DFT results

With GGA-PBEsol, we obtain for a (110) film of Sn (about 12 Å thick) a density of states within about 0.2 eV of the Fermi energy of 0.568 states/eV per atom. With GGA-PBEsol, we obtain for In$_2$Cd (001) (space group C2/m, monoclinic) (slab thickness = 7.6 Å) (remark: doubtful) a density of states within about 0.2 eV of the Fermi energy of 0.643 states/eV per atom. Calculations on MoTiC (11-20) (space group P3m1, trigonal) (slab thickness = 4.5 Å) with GGA-PBE yield a density of states within about 0.2 eV of the Fermi energy of 0.846 states/eV per atom. Calculations on a (0001) film of silver (thickness of about 7 Å, with substitution of the outermost Ag by In) with WC+SOC (remark: doubtful) yield a density of states within about 0.2 eV of the Fermi energy of 0.309 states/eV per atom. With GGA-PBE, we obtain for AlCuNi (11-20) (space group P3m1, trigonal) (slab thickness = 5.3 Å) a density of states within about 0.2 eV of the Fermi energy of 0.577 states/eV per atom. With r²SCAN+D3(BJ)-ATM, we obtain for Al$_2$GaCa$_3$Sb (100) (space group Imm2, orthorhombic) (slab thickness = 4.3 Å) a density of states within about 0.2 eV of the Fermi energy of 0.644 states/eV per atom. Calculations on a (111) film of Mo (about 10 Å thick, with W for the outermost Mo) with GGA-PBEsol yield a density of states within about 0.2 eV of the Fermi energy of 0.693 states/eV per atom. With DFT-LDA, we obtain for NiAs-type palladium antimonide (10-10) (slab thickness = 3.5 Å) a density of states within about 0.2 eV of the Fermi energy of 0.749 states/eV per atom. With GGA-PBE, we obtain for CaF2-type nickel disilicide (111) (slab thickness = 12.4 Å) a density of states within about 0.2 eV of the Fermi energy of 0.315 states/eV per atom. Calculations on WTa (010) (space group Cmmm, orthorhombic) (slab thickness = 18.5 Å) with RPBE yield a density of states within about 0.2 eV of the Fermi energy of 0.835 states/eV per atom. With GGA-PBEsol, we obtain for costibite cobalt antimony sulfide (space group Pmn2$_1$, orthorhombic) a density of states within about 0.2 eV of the Fermi energy of 0.189 states/eV per atom. Calculations on ordered Zr$_{0.5}$Ti$_{0.5}$GeSi (110) (space group F222, orthorhombic) (slab thickness = 6.5 Å) with GGA-PBEsol yield a density of states within about 0.2 eV of the Fermi energy of 0.500 states/eV per atom. With GGA-PBE, we obtain for MnNaP (100) (space group P4/nmm, tetragonal) (slab thickness = 7.4 Å) a density of states within about 0.2 eV of the Fermi energy of 0.635 states/eV per atom, a spin polarization near E$_F$ of -55.75 % and a largest on-site spin moment of 2.548 μB. Calculations on TiCr$_2$S$_4$ (001) (space group C2/m, monoclinic) (slab thickness = 15.8 Å) with r²SCAN+rVV10 yield a density of states within about 0.2 eV of the Fermi energy of 0.576 states/eV per atom, a spin polarization near E$_F$ of 54.16 % and a largest on-site spin moment of 2.702 μB. With GGA-PBEsol, we obtain for L12 In$_3$Y (111) (slab thickness = 5.3 Å) (remark: doubtful) a density of states within about 0.2 eV of the Fermi energy of 0.716 states/eV per atom. With PBEsol+D3(BJ), we obtain for Be$_2$CaGe$_2$ (100) (space group P4/nmm, tetragonal) (slab thickness = 6.0 Å) a density of states within about 0.2 eV of the Fermi energy of 0.364 states/eV per atom. With GGA-PBEsol, we obtain for hcp copper (11-20) (slab thickness = 3.8 Å) a density of states within about 0.2 eV of the Fermi energy of 0.283 states/eV per atom. With r²SCAN+D4, we obtain for a sheet of Hg2AsI (space group R3m) (2 layers) a density of states within about 0.2 eV of the Fermi energy of 0.063 states/eV per atom. With PBEsol+D3, we obtain for CdLi$_3$ (110) (space group Fm-3m, cubic) (slab thickness = 7.0 Å) a density of states within about 0.2 eV of the Fermi energy of 0.584 states/eV per atom. With GGA-PBE, we obtain for AlPt (space group P4/mmm, tetragonal) a density of states within about 0.2 eV of the Fermi energy of 0.347 states/eV per atom and a ⟨v$_F$⟩ of 8.791 10⁵ m/s. Calculations on NiPdGeSi (010) (space group P2$_1$/m, monoclinic) (slab thickness = 5.1 Å) with r2SCAN meta-GGA (remark: doubtful) yield a density of states within about 0.2 eV of the Fermi energy of 0.389 states/eV per atom. Calculations on CrB-type strontium monosilicide (001) (slab thickness = 10.1 Å) with GGA-PBEsol (remark: doubtful) yield a density of states within about 0.2 eV of the Fermi energy of 0.328 states/eV per atom. With GGA-PBEsol, we obtain for Cu$_5$Pt (010) (space group Cmmm, orthorhombic) (slab thickness = 5.4 Å) (remark: doubtful: the k-mesh, or the interpolation on it, may be too coarse) a density of states within about 0.2 eV of the Fermi energy of 0.256 states/eV per atom. Calculations on NiPdGe$_2$ (space group Pmn2$_1$, orthorhombic) with GGA-PBE yield a density of states within about 0.2 eV of the Fermi energy of 0.309 states/eV per atom.